Calculated properties

- V$_{2}$O$_{5}$ [#85], wavelength: 248, thickness: 2000, diameter: 80, bias: 5, gap: HSE06, bands: semilocal: a photodiode's simulation (drift-diffusion, with HSE06's gap and AMSET on r2SCAN's bands) QE at 248 nm 100 %